Simulation summary

| formula | system | method | remark | result |
|---|---|---|---|---|
| zinc-blende InP | Cd incorporated on the In sublattice paired with a vacant P site, charge 0, atom: In with 3 P at 2.61 to 2.67 Å and 1 In at 3.19 Å, 2.1 Å from the defect | r²SCAN | the vacancy's electrons may be shared out unevenly | net Bader charge on In in the ground state 0.56 e; change in In Bader charge relative to the perfect crystal -0.26 e |
| c-In2O3 | Ga incorporated on the In sublattice paired with Zr incorporated on the In sublattice, charge +1, on the In site with 6 O at 2.18 Å and the In site with 6 O at 2.13 to 2.23 Å | r²SCAN | - | atoms-in-molecules (AIM) charge of one indium atom 4.5 Å from the defect's center 1.93 e; atoms-in-molecules (AIM) charge of one indium atom 4.6 Å from the defect's center 1.93 e; atoms-in-molecules (AIM) charge of one indium atom 5.3 Å from the defect's center 1.94 e |